| Crystal | Space group | System | Functional | Remark | (1+/2+) charge transition level above the VBM [eV] | (1+/2+) charge transition level below the CBM [eV] | (0/1+) charge transition level above the VBM [eV] | (0/1+) charge transition level below the CBM [eV] |
|---|---|---|---|---|---|---|---|---|
| AgBiF₄ | P4/mmm, tetragonal | vanadium-on-bismuth substitution | r2SCAN with HSE06 band edges | further charges may be stable | 1.02 | 2.79 | 1.97 | 1.84 |